When Zr substituting for La (9-fold site) in La4NiGa3 (space group Pmm2) (1 in 16) is calculated with hybrid DFT (HSE06), the substitution energy is 0.6 eV.
When arsenic substituting for germanium (As_Ge) in GeS2SiY4 (space group No. 119) (site fraction 1/4) is calculated with WC (remark: doubtful: it includes the strain energy of another functional's geometry), the substitution energy is -1.6 eV.
We ran PET-MAD-S 1.6 (machine-learned potential) on indium substituting for silicon (In_Si) in B20 nickel monosilicide (site fraction 1/16) and found that its substitution energy is 0.6 eV.
When Al substituting for Si (site 1 of 3) in Sr2Pt3GaSi4 (space group C222) (1 in 12) is calculated with r²SCAN-L (remark: doubtful: it includes the strain energy of another functional's geometry), the substitution energy is -0.5 eV.
When tellurium substituting for antimony (Te_Sb) in Cs2K2Sb2Zn (space group No. 166) (site fraction 1/8) is calculated with hybrid DFT (HSE06), the substitution energy is -0.2 eV.
When Mg substituting for Ag in CaAu10Ag2 (space group P-1) (1 in 4) is calculated with GAM (remark: doubtful: it includes the strain energy of another functional's geometry), the substitution energy is -0.7 eV.
When cobalt substituting for titanium (Co_Ti) (15-fold site) in D88 pentatitanium trisilicide (site fraction 1/20) is calculated with hybrid DFT (HSE06), the substitution energy is 2.5 eV.
We ran DFT (PBEsol) on sulfur substituting for nitrogen (S_N) (next to 3 Hf and 3 Sc) in Hf3N8Sc4Ta (space group No. 166) (site fraction 1/16) and found that its substitution energy is 2.6 eV.
When iodine substituting for selenium (I_Se) (site 1 of 2) in Pt2S2Se4Ti (space group No. 164) (site fraction 1/16) is calculated with rVV10, the substitution energy is 0.4 eV.
We ran DFT (PBEsol) on aluminum substituting for nickel (Al_Ni) (site 2 of 2) in CoNi3Sc4 (space group No. 123) (site fraction 1/12) and found that its substitution energy is 0.4 eV.
We ran PET-OMat-S (machine-learned potential) on phosphorus substituting for carbon (P_C) (next to 3 Hf and 3 Ti) in C2Hf2NTi (space group No. 156) (site fraction 1/8) and found that its substitution energy is 0.9 eV.
We ran DFT (LDA) on ruthenium substituting for iridium (Ru_Ir) in AlCuIrMg (space group No. 216) (site fraction 1/8) (remark: doubtful: it includes the strain energy of another functional's geometry) and found that its substitution energy is 0.8 eV.